Simulation summary

## low-density a-InGaZnO4 (ρ = 5.24 g/cm³), O atom (neighbours Ga at 1.94 Å (which has 5 O), In at 2.16 Å (6 O), In at 2.20 Å (4 O), In at 2.21 Å (5 O); 3.19 Å from the defect) at an O vacancy holding one H (charge 0; as H on metal; the missing O was bonded to 1 In, 1 Ga and 1 Zn; nearest metals Ga at 1.9 Å, Zn at 2.3 Å, In at 2.3 Å, Zn at 2.7 Å and In at 3.2 Å)
HSE06 on r²SCAN geometries results
remark: not checked against measurements; a learned potential made the glass; it may ionize in a larger cell; this form is never the stable one in HSE06
one-third of the trace of the ¹⁷O hyperfine tensor: -91.0 MHz
¹⁷O hyperfine coupling A_xx (smallest-magnitude principal value): -81.0 MHz
intermediate-magnitude principal component of the oxygen-17 hyperfine interaction: -81.0 MHz
¹⁷O HFC tensor principal value of greatest magnitude: -110 MHz